Calculated properties

When Y5Ru4Ga in P4/mmm is calculated with r2SCAN+SOC, the electronic DOS in a window of about ±0.4 eV centered on the Fermi energy is 0.633 states/eV per atom.
When a neutral S self-interstitial in Sc$_{8}$P$_{3}$Te$_{3}$S in R-3m, rhombohedral (30-atom supercell) is calculated with SCAN+rVV10, the electronic DOS in a window of about ±0.4 eV centered on the Fermi energy is 0.455 states/eV per atom.
We ran PBEsol+SOC on In replacing Al in Pu-Co-Al compound PuCoAl in P-62m, hexagonal (16.7% In substitution) (remark: doubtful) and found that its electronic DOS in a window of about ±0.4 eV centered on the Fermi energy is 1.931 states/eV per atom, its cell spin magnetic moment is 24.11 μB, its largest local magnetic moment (spin contribution) is 4.329 μB and its largest absolute orbital contribution to an atom's magnetic moment is 2.437 μB.
When Ta replacing Sc (3-fold site) in Sc$_{4}$P$_{3}$Te in P6$_{3}$/mmc, hexagonal (3.12% Ta substitution) is calculated with r2SCAN, the electronic DOS in a window of about ±0.4 eV centered on the Fermi energy is 0.302 states/eV per atom.
We ran r2SCAN+rVV10 on Al replacing B in Fe$_{5}$B$_{2}$Si in I4/mcm, tetragonal (1 out of 8) and found that its electronic DOS in a window of about ±0.4 eV centered on the Fermi energy is 0.539 states/eV per atom, its spin polarisation near the Fermi level is -44.33 % and its largest local magnetic moment (spin contribution) is 2.607 μB.
When a neutral Co antisite on the Ag site (site 2 of 2) in Co-Ag-Cu compound Co$_{3}$Ag$_{2}$Cu$_{3}$ in Cm, monoclinic (24-atom supercell) is calculated with HSE06, the electronic DOS in a window of about ±0.4 eV centered on the Fermi energy is 0.255 states/eV per atom.
When Pd$_{3}$Ni$_{3}$GeSi$_{2}$ in P-62m, hexagonal is calculated with HSE06, the electronic DOS in a window of about ±0.4 eV centered on the Fermi energy is 0.199 states/eV per atom.
We ran HSE06 on Al replacing Si in silver silicide (Ag$_{4}$Si) in Cc, monoclinic (1 out of 6) and found that its electronic DOS in a window of about ±0.4 eV centered on the Fermi energy is 0.198 states/eV per atom.
We ran r2SCAN on K replacing Na in Na-Bi compound NaBi$_{2}$ in Fd-3m, cubic (25% K substitution) (remark: doubtful) and found that its electronic DOS in a window of about ±0.4 eV centered on the Fermi energy is 0.360 states/eV per atom.
We ran PBEsol on Mo$_{2}$C (dimolybdenum carbide) in P-31m, trigonal and found that its electronic DOS in a window of about ±0.4 eV centered on the Fermi energy is 0.641 states/eV per atom.
We ran BEEF-vdW on Nb4Ru5Zn in P4/mmm and found that its electronic DOS in a window of about ±0.4 eV centered on the Fermi energy is 1.035 states/eV per atom.
When the Sc-Mo-Fe compound ScMo$_{3}$Fe$_{8}$ in P3m1, trigonal is calculated with PBEsol (remark: doubtful), the electronic DOS in a window of about ±0.4 eV centered on the Fermi energy is 1.283 states/eV per atom, the spin polarisation near the Fermi level is 1.80 % and the largest local magnetic moment (spin contribution) is 1.156 μB.
When Bi replacing Te (site 2 of 3) in Ti$_{2}$Pt$_{2}$Se$_{5}$Te$_{3}$ in P3m1, trigonal (1 out of 9) is calculated with rVV10, the electronic DOS in a window of about ±0.4 eV centered on the Fermi energy is 0.572 states/eV per atom, the spin polarisation near the Fermi level is 8.29 %, the cell spin magnetic moment is 0.539 μB and the largest local magnetic moment (spin contribution) is 0.183 μB.
We ran LDA on Cd replacing In in inverse perovskite La$_{3}$InO (1 out of 8) and found that its electronic DOS in a window of about ±0.4 eV centered on the Fermi energy is 0.734 states/eV per atom.
We ran HSE06 on a neutral Sc antisite on the Zr site in Sc-Zr compound ScZr$_{4}$ in C2/m, monoclinic (30-atom supercell) and found that its electronic DOS in a window of about ±0.4 eV centered on the Fermi energy is 1.137 states/eV per atom.
We ran LDA on a neutral Ga self-interstitial in strontium silver gallium germanide (Sr$_{2}$AgGa$_{3}$Ge$_{4}$) in P-4m2, tetragonal (30-atom supercell) and found that its electronic DOS in a window of about ±0.4 eV centered on the Fermi energy is 0.306 states/eV per atom.
We ran HSE12s on silver zinc arsenide (Ag$_{5}$ZnAs) in P4/mmm, tetragonal and found that its electronic DOS in a window of about ±0.4 eV centered on the Fermi energy is 0.236 states/eV per atom.
When Si substituting for Al in Ca2GaAl in Cmcm (1 in 8) is calculated with HSE06, the electronic DOS in a window of about ±0.4 eV centered on the Fermi energy is 0.471 states/eV per atom.
We ran r2SCAN on Co replacing Ni in hafnium nickel silicide (HfNiSi$_{2}$) in P4/nmm, tetragonal (1 out of 8) and found that its electronic DOS in a window of about ±0.4 eV centered on the Fermi energy is 0.520 states/eV per atom, its spin polarisation near the Fermi level is 3.04 %, its cell spin magnetic moment is 1.939 μB and its largest local magnetic moment (spin contribution) is 1.075 μB.
When Re replacing Mo in Mo-Cr compound Mo$_{2}$Cr in P-3m1, trigonal (1 out of 18) is calculated with r2SCAN (remark: doubtful), the electronic DOS in a window of about ±0.4 eV centered on the Fermi energy is 0.725 states/eV per atom.
When vanadium manganese oxide (V$_{3}$MnO$_{8}$) in C2, monoclinic is calculated with r2SCAN (remark: not the ground state), the electronic DOS in a window of about ±0.4 eV centered on the Fermi energy is 0.225 states/eV per atom, the spin polarisation near the Fermi level is 69.21 % and the largest local magnetic moment (spin contribution) is 3.988 μB.
When the Ti-Nb-Sn compound Ti$_{2}$NbSn in Fm-3m, cubic is calculated with HSE06, the electronic DOS in a window of about ±0.4 eV centered on the Fermi energy is 0.594 states/eV per atom.
We ran OFR2 on Pd replacing Pt in Pt-Ni-Cu-Al compound PtNi$_{3}$CuAl$_{3}$ in P4mm, tetragonal (1 out of 4) and found that its electronic DOS in a window of about ±0.4 eV centered on the Fermi energy is 0.429 states/eV per atom.
When the Ti-Nb-Mo compound TiNbMo$_{2}$ in F-43m, cubic is calculated with HSE06, the electronic DOS in a window of about ±0.4 eV centered on the Fermi energy is 0.930 states/eV per atom.